Simulation summary

Q: What does RPBE give for Ni on W sites at the (211) twin boundary in C11b WSi2 (one solute atom per 0.85 nm²) (remark: not checked against measurements)?
A: The solute binding energy at the most stable site relative to a substitutional site in bulk WSi2, negative if bound is -0.74 eV.